DFT results

HSE06 ΔSCF on r2SCAN+rVV10 geometries run on α-cristobalite SiO2(101) with 4.9 Q³ silanols/nm², Cl atom (in Cl3HMoO; bonded to Mo; one of 3 alike) of the adsorbed product of the step O-MoCl4* + H2O → O-MoCl3(OH)* + HCl (earlier: MoCl5 binds at O-H and loses Cl as HCl), surface concentration Γ = 0.61 nm⁻² (remark: not checked against measurements; the product may have lower forms) finished: chemical shift ΔEb of the chlorine 2p3/2 binding energy relative to chlorine bonded to hydrogen in HCl vapour = -2.70 eV
HSE06 on r2SCAN geometries run on amorphous indium gallium zinc oxide with an atomic ratio of In:Ga:Zn = 1:1:4, O atom (bonded to 1 Ga and 2 Zn; to 1 In, 1 Ga and 2 Zn without the defect; 3.12 Å from the defect) at an O vacancy holding one H (charge +1; as H on metal; the missing O was bonded to 4 Zn; nearest metals Zn at 2.1 Å, Zn at 2.3 Å, Zn at 2.4 Å, Zn at 2.6 Å and Zn at 3.3 Å) (remark: such values missed their lab check; a learned potential made the glass; includes a lasting rearrangement of the glass) finished: ¹⁷O quadrupole coupling C_Q (eQV_zz/h) = 4.38 MHz
r2SCAN run on alpha-Al2O3, silicon-hydrogen pair (Si_Al–H_i), lowest-energy configuration for each charge state (remark: the pair may not be bound; not checked against measurements) finished: minimum principal component of the elastic dipole tensor, charge state +2, Fermi level at the valence band maximum (positive for expansion) = -6.0 eV, elastic dipole tensor, middle principal component, q = +2, EF at VBM, positive if the defect expands the lattice = -1.8 eV, largest principal value of the elastic dipole tensor in charge state +2 with the Fermi level at the VBM (positive for lattice expansion) = 14.6 eV
r2SCAN run on amorphous indium gallium zinc oxide with an atomic ratio of In:Ga:Zn = 2:2:1, In atom (bonded to 5 O; to 4 O without the defect; 3.76 Å from the defect) at interstitial H (charge -1; as H on metal; nearest metals Zn at 1.6 Å, In at 2.1 Å, Ga at 2.7 Å, In at 2.8 Å and In at 3.3 Å) (remark: not checked against measurements; a learned potential made the glass; usually not the lowest form at this charge; includes a lasting rearrangement of the glass; without the cell's charged background, about 0.2 eV higher per unit of positive charge; with the core hole its sign may differ) finished: initial-state ΔBE(In 1s) vs. the In mean in the defect-free film = -0.17 eV, initial-state In 1s core-level binding energy shift relative to the same atom in the defect-free structure = -0.08 eV
RPBE on rescaled rev-vdW-DF2 geometries run on substitutional In at the Ni site 0.3 Å below the Ni/Si-terminated NiSi(111) surface, axis convention b < a < c, In relaxes away from the substitutional site (remark: the same calculation in rev-vdW-DF2 missed its lab check on pure metals; metastable, as the impurity lies lower away from the site) finished: formation energy of substitutional In on the Ni site relative to InH3(g) − 3/2 H2(g) and ferromagnetic Ni(s) = -0.83 eV
LAK + Landauer transport run on interstitial N at the (101)[010] symmetric tilt grain boundary in θ-CuAl2, 4.34 solute atoms per nm² (remark: the same calculation in r2SCAN missed its lab check on pure metals' clean boundaries; a lower structure of the clean boundary exists; may not be converged) finished: solute contribution to the specific grain boundary resistance = 0.296 fΩ m², areal resistance = 0.973 fΩ m², ⟨R⟩, average electron reflection probability = 48.2 %, Landauer conductance per unit cross-sectional area = 0.4955 ×10¹⁵ S/m²
r2SCAN+rVV10 run on amorphous MoO3 with an OH density of 4.1 nm⁻², as a model of native Mo oxide, reaction O-H* + HfCl4 → O-HfCl3* + HCl, supercell area of 1.46 nm² (remark: one patch of a glass that a learned potential made) finished: interatomic distance across the newly formed Hf–O bond in the relaxed product = 1.98 Å
PBEsol run on Cl substitution for Co at the Σ11 (113)[1-10] symmetric tilt GB in fluorite CoSi2, 1 solute atom per 0.94 nm² (remark: not checked against measurements; the fracture surfaces are metastable) finished: Δ(2γ_int) per solute atom in the Rice-Wang model, solute at its most stable site on either fracture surface (negative = embrittling) = -4.33 eV